DFT results

Q: What does PBEsol give for PbB2ZrS5O (P1)?
A: The VRH shear modulus G is 18.62 GPa, the Young's modulus (Voigt–Reuss–Hill average) is 48.75 GPa, the highest Γ-point phonon frequency of the simulation cell is 1213 cm⁻¹, the ΔH$_{mix}$ relative to PbB$_{2}$ZrO$_{6}$ (R$\bar{3}$) and PbB$_{2}$ZrS$_{6}$ (R$\bar{3}$) is -0.428 meV atom⁻¹, the ν$_{VRH}$ is 0.309 and the longitudinal wave speed c$_{L}$ in a polycrystal is 4.022 km/s.

Q: What does r2SCANh give for SeO2 (Ama2)?
A: The theoretical smallest direct gap is 5.147 eV.